[LC-ωPBE-D3(BJ)/SMD//B3LYP-D4 with no outer waters] ligand exchange [WO(OH)₃(H₂O)₂] + C₂H₅NO₂ → [WO(C₂H₄NO₂)(OH)₂(H₂O)] + 2 H₂O in water, ligand, in any protonation state: glycinate (remark: not checked against measurements, and ωB97M-V/SMD's mean absolute error on binding constants is 9.3 log units): logarithmic equilibrium constant log K at 25 °C = 6.8
[LC-ωPBE-D3(BJ)/SMD//B3LYP-D4 with no outer waters] conversion of [Hf(OH)₂(H₂O)₆]²⁺ to [Hf(C₆H₄O₂)(H₂O)₆]²⁺ in water with uptake of one C₆H₆O₂ and loss of 2 H₂O, ligand, in any protonation state: catecholate (remark: not checked against measurements, and ωB97M-V/SMD's mean absolute error on binding constants is 9.3 log units): logarithmic equilibrium constant log K at 25 °C = 5.5
[PBE0-D3(BJ)/SMD//B3LYP-D4 with 12 explicit outer waters] aqueous ligand-exchange step [TaO(OH)₄(H₂O)]⁻ + C₃H₆O₃ = [Ta(C₃H₄O₃)(OH)₄]⁻ + 2 H₂O, ligand, in any protonation state: L-lactate (remark: not checked against measurements, and ωB97M-V/SMD's mean absolute error on binding constants is 2.5 log units): logarithmic equilibrium constant log K at 25 °C = 11.5
[DLPNO-CCSD(T)/CBS//B3LYP-D4 plus ωB97M-V/SMD solvation with no outer waters] formation of [WO₂(C₂HO₄)(C₂O₄)(OH)]²⁻ from [WO₂(C₂O₄)(OH)₂]²⁻ and C₂H₂O₄ in aqueous solution with release of H₂O, ligand, in any protonation state: oxalate (remark: not checked against measurements, and ωB97M-V/SMD's mean absolute error on binding constants is 9.3 log units): logarithmic equilibrium constant log K at 25 °C = 6.7